substitutional Si at a site 0.7 Å below the Ru(101̄0) surface | BEEF-vdW on rescaled rev-vdW-DF2 geometries (remark: the same calculation in rev-vdW-DF2 missed its lab check on pure metals) | substitution energy E_sub (Si on the Ru site, elemental solid reference states) -1.50 eV | segregation energy E_seg with respect to the same type of site at a depth of 4.6 Å (negative if this site is favoured) -1.12 eV
C in place of one Ti atom 4.5 Å below the Ti(0001) surface, C relaxes off the site | RPBE on rescaled rev-vdW-DF2 geometries (remark: the same calculation in rev-vdW-DF2 missed its lab check on pure metals; magnetic, but relaxed without spin; metastable, as a structure with a displaced host atom lies over 1 eV lower) | substitutional defect formation energy (μ_C from gaseous CH₄ minus 2 H₂, μ_Ti from bulk solid Ti) 2.57 eV
Ge incorporated at one Si lattice site in the surface plane of NiSi(111) with mixed Ni–Si termination, indices refer to a cell with b < a < c | RPBE on rescaled rev-vdW-DF2 geometries (remark: the same calculation in rev-vdW-DF2 missed its lab check on pure metals) | substitution energy E_sub (Ge on the Si site, elemental solid reference states) -0.14 eV | segregation energy E_seg with respect to the same type of site at a depth of 4.9 Å (negative if this site is favoured) -0.63 eV
one iodine atom incorporated in delta-phase Ni₂Si at the nickel lattice site 4.4 Å below the (100) surface terminated by nickel, indices refer to a cell with b < a < c | RPBE on rescaled rev-vdW-DF2 geometries (remark: the same calculation in rev-vdW-DF2 missed its lab check on pure metals; the clean slab may be magnetic; metastable, as a structure with a displaced host atom lies over 1 eV lower) | substitution energy with I referenced to HI(g) − ½ H₂(g) and Ni to ferromagnetic bulk Ni 6.17 eV
Hf-doped Cu(100) (one substitutional Hf in the topmost layer) | BEEF-vdW on rescaled rev-vdW-DF2 geometries (remark: the same calculation in rev-vdW-DF2 missed its lab check on pure metals) | substitution energy E_sub (Hf on the Cu site, elemental solid reference states) 0.68 eV | segregation energy E_seg with respect to the same type of site at a depth of 5.4 Å (negative if this site is favoured) 0.50 eV
substitutional Ga at a site 2.1 Å below the Mo(110) surface | rev-vdW-DF2 (remark: this method missed its lab check on pure metals) | substitution energy of Ga for Mo (Ga referenced to gas-phase GaH₃ minus 3/2 H₂, Mo to solid Mo) -1.41 eV | segregation energy E_seg with respect to the same type of site at a depth of 4.4 Å (negative if this site is favoured) 0.16 eV
substitutional B at a site 1.8 Å below the Rh(100) surface, optimized geometry has B off its nominal site | RPBE on rescaled rev-vdW-DF2 geometries (remark: the same calculation in rev-vdW-DF2 missed its lab check on pure metals) | substitution energy of B for Rh (B referenced to gas-phase BH₃ minus 3/2 H₂, Rh to solid Rh) -0.69 eV | segregation energy E_seg with respect to the same type of site at a depth of 3.7 Å (negative if this site is favoured) -0.95 eV
substitutional O at a site 4.7 Å below the Al(111) surface, optimized geometry has O off its nominal site | BEEF-vdW on rescaled rev-vdW-DF2 geometries (remark: the same calculation in rev-vdW-DF2 missed its lab check on pure metals) | substitution energy of O for Al (O referenced to gas-phase H₂O minus H₂, Al to solid Al) -0.40 eV
Ru in place of one Si atom in the top plane of the Si-terminated hexagonal MoSi2(10-11) surface | BEEF-vdW on rescaled rev-vdW-DF2 geometries (remark: the same calculation in rev-vdW-DF2 missed its lab check on pure metals; metastable, as a structure with a displaced host atom lies lower) | substitution energy E_sub (Ru on the Si site, elemental solid reference states) 1.53 eV | segregation energy E_seg with respect to the same type of site at a depth of 4.5 Å (negative if this site is favoured) -0.58 eV
one Cl atom filling a single Si vacancy 5.1 Å beneath the Si/Ti-terminated (0001) facet of Ti₅Si₃ | RPBE on rescaled rev-vdW-DF2 geometries (remark: the same calculation in rev-vdW-DF2 missed its lab check on pure metals) | Cl-for-Si substitutional energy with μ(Cl) = E(HCl, gas) − ½E(H₂, gas) and μ(Si) = E(solid Si) per atom 2.86 eV
F in place of one Si atom 0.6 Å below the Si-terminated C54-TiSi2(111) surface, axes a < b < c, F relaxes off the site | RPBE on rescaled rev-vdW-DF2 geometries (remark: the same calculation in rev-vdW-DF2 missed its lab check on pure metals; the clean surface is partly reconstructed) | F-for-Si substitutional energy with μ(F) = E(HF, gas) − ½E(H₂, gas) and μ(Si) = E(solid Si) per atom -0.25 eV | segregation energy E_seg with respect to the same type of site at a depth of 4.4 Å (negative if this site is favoured) -2.51 eV
Ge_Ni defect 1.4 Å beneath the Al-terminated (100) surface of NiAl | RPBE on rescaled rev-vdW-DF2 geometries (remark: the same calculation in rev-vdW-DF2 missed its lab check on pure metals; the clean slab may be magnetic; metastable, as the impurity lies over 1 eV lower away from the site) | Ge_Ni defect formation energy (μ_Ge from solid Ge, μ_Ni from ferromagnetic bulk Ni) 2.20 eV
single Ti_Al defect 4.0 Å beneath the Al-terminated Al₃Ta(110) surface | BEEF-vdW on rescaled rev-vdW-DF2 geometries (remark: the same calculation in rev-vdW-DF2 missed its lab check on pure metals) | substitution energy E_sub (Ti on the Al site, elemental solid reference states) 0.29 eV
Mo_Ta substitutional defect in amorphous Ta₅₀C₂₅N₂₅, avg. over sites | PBEsol on r²SCAN geometries (remark: not checked against measurements; a learned potential made the glass) | substitution energy relative to bulk Mo and bulk Ta 0.90 eV
Bi on Ta's site in amorphous TaN, mean over sites | DFT (r2SCAN) (remark: not checked against measurements; a learned potential made the glass) | substitution energy relative to bulk Bi and bulk Ta 4.92 eV
single Hf_Si defect 6.1 Å beneath the Si-terminated CoSi₂(111) surface | r²SCAN+rVV10 on rescaled rev-vdW-DF2 geometries (remark: the same calculation in rev-vdW-DF2 missed its lab check on pure metals; the thin clean slab is slightly more stable with its upper planes slid) | substitution energy E_sub (Hf on the Si site, elemental solid reference states) 0.60 eV